We ran r2SCAN on Co2GeSiTi2 (#11) (superlattice period 2 + 2) and found that its density is 6.602 g cm⁻³, its mean NN distance is 2.398 angstrom, its cell length a is 6.149 angstrom, its unit-cell edge length b is 3.728 angstrom, its c is 6.898 angstrom and its cell angle beta (conventional cell) is 90.47 deg.
When Ru2Ta5V5 (#51) (superlattice period 2 + 2) is calculated with r2SCAN, the density is 12.37 g cm⁻³, the mean NN distance is 2.572 angstrom, the cell length a is 9.453 angstrom, the unit-cell edge length b is 4.474 angstrom, the c is 8.642 angstrom and the average distance between V and its 8 nearest neighbours is 2.663 angstrom.
We ran r2SCAN on Co2CuNi2PtSi6 (#7) (superlattice period 2 + 2) and found that its density is 6.944 g cm⁻³, its mean NN distance is 2.291 angstrom, its cell length a is 6.817 angstrom, its unit-cell edge length b is 7.533 angstrom, its c is 6.494 angstrom and its cell angle beta (conventional cell) is 108.2 deg.
When wurtzite MgO (P63mc) is calculated with HSE06, the density is 2.838 g cm⁻³, the mean NN distance is 1.971 angstrom, the cell length a is 3.285 angstrom, the c is 5.047 angstrom and the average distance between Mg and its 4 nearest neighbours is 1.975 angstrom. In experiments on MgO (Fm-3m), the density is 3570 kg/m³ (323 to 373 K).